AgCoCl3 in R32 by r2SCAN+rVV10 -> magnetization M 0.00 Bohr magnetons per atom
Sc4Hf6Co2Ni7 in P-1 by r2SCAN -> magnetization M 0.08 Bohr magnetons per atom
Ti2Nb2As3 in I2_13 by PBEsol -> density 7.41 g/cm^3, D(EF) 0.93 per eV per atom
Hf3GeO7 in R3m by PBE -> E_f -2.91 eV/atom